When AuCu3-type LuGa₃ (relaxed using the r2SCAN functional) is calculated with r2SCAN+SOC, the specific Sharvin conductance, (001) plane is 0.818 ×10¹⁵ S/m², the specific Sharvin conductance, (110) plane is 0.818 ×10¹⁵ S/m² and the specific Sharvin conductance, (111) plane is 0.803 ×10¹⁵ S/m².
When MgHg in Pm-3m (r2SCAN structure) is calculated with r2SCAN, the specific Sharvin conductance, (001) plane is 0.875 ×10¹⁵ S/m², the specific Sharvin conductance, (110) plane is 0.938 ×10¹⁵ S/m² and the specific Sharvin conductance, (111) plane is 0.981 ×10¹⁵ S/m².
We ran r2SCAN+SOC on Ni₃Sb in Pmmn (with lattice parameters ordered a < b) (remark: not checked against measurements) and found that its specific Sharvin conductance, (001) plane is 0.848 ×10¹⁵ S/m², its specific Sharvin conductance, (100) plane is 0.960 ×10¹⁵ S/m², its specific Sharvin conductance, (010) plane is 0.725 ×10¹⁵ S/m², its specific Sharvin conductance, (110) plane is 0.912 ×10¹⁵ S/m², its specific Sharvin conductance, (101) plane is 0.947 ×10¹⁵ S/m² and its specific Sharvin conductance, (011) plane is 0.785 ×10¹⁵ S/m².
We ran LAK on BaRu₃Sn₆ in Cmcm (r2SCAN-relaxed structure, c < a < b) and found that its specific Sharvin conductance, (001) plane is 0.301 ×10¹⁵ S/m², its specific Sharvin conductance, (100) plane is 0.189 ×10¹⁵ S/m², its specific Sharvin conductance, (010) plane is 0.0542 ×10¹⁵ S/m², its specific Sharvin conductance, (110) plane is 0.182 ×10¹⁵ S/m², its specific Sharvin conductance, (101) plane is 0.285 ×10¹⁵ S/m² and its specific Sharvin conductance, (011) plane is 0.296 ×10¹⁵ S/m².